Computed values

hexagonal Cu2BaSi in P63/mmc, #194; HSE; calculated VBM–CBM gap 0.00 eV